Computed values

orthorhombic SrN<sub>6</sub> in Fddd, orthorhombic, (010) face, 8.6 Å thick layer by HSE06 => electron affinity (EA) 1.49 eV
tetragonal AgPd<sub>3</sub>Ba<sub>2</sub>Sb<sub>4</sub> in P-4m2, tetragonal, neutral silver self-interstitial, 30-site supercell by r2SCAN => maximum host-atom displacement 0.442 Å
enargite-type Cu<sub>3</sub>SbS<sub>4</sub>, mercury at the copper position (site 1 of 2), 1 out of 12 by HSE06 => substitution energy 1.38 eV
monoclinic AlCuAg in P2<sub>1</sub>/m, monoclinic, (010) face, 11.0 Å thick layer by SOGGA => DOS within ~0.2 eV of E<sub>F</sub> 0.266 states/eV per atom